Q: What does r²SCAN give for Cs2ZnO2 (Ibam)?
A: The average volume per atom is 22.7 Å^3/atom.